Computed values

Crystal, Space group, Functional, Computed band gap [eV]
Sb2Se11W4, P312, optB86b-vdW, 0.55
BH3HgTe, P3_1, HSE06 with spin-orbit coupling, 3.01
In4C3PH11F12, Cm, r2SCAN, 1.50
BiO6V2, P2_1/m, r2SCAN, 0.40
BaLa4O13Si3, P6_3, HSE06, 6.47
Cu3O3Y, Pnna, HSE06, 2.95
Cr6NiPd2Rb6Te12, Fmmm, HSE06, 1.27
C36N2S5, C2, HSE06, 0.32
CuS2Y, P2_1/c, r²SCAN+rVV10, 1.53
B2TiW, Pmc2_1, PBEsol, 0.00
CrRu4, R-3m, r2SCAN, 0.00
thiodithiazyl dichloride (N2S3Cl2), P2_1, HSE06, 1.91
GeO5ZnZr, Pbam, r²SCAN+U, 3.77
SrCuS2O6, P-1, r2SCAN, 0.61
GaTi3N4, Pm, r2SCAN, 0.00
Nb2O5Sn2, P2_1/c, r²SCAN+rVV10, 0.00
Au2Cs2Sn, P4_2/mmc, r2SCAN, 0.00
As2Rh5Sr, Immm, r2SCAN, 0.00
Te2S5, P2/c, r²SCAN+rVV10, 1.14
Ca2Mg2OF6, Fd-3m, HSE06, 5.76
Sn2Sr, P6_3/mmc, r²SCAN+rVV10, 0.00
ZrNbO4, C2/m, HSE06, 1.39
BeGa2Te2, P-3m1, r²SCAN+rVV10, 0.00
GeNi9, Pmmm, r2SCAN, 0.00
HfO6V4, Pnma, HSE06, 3.39
Al2MnSe4TeV, Pm, HSE06, 0.69
Ba2MgO3, C2/c, HSE06, 5.08
BeWN2, P63mc, HSE06, 1.88
GaLiO12P4, Pbcn, HSE06, 7.46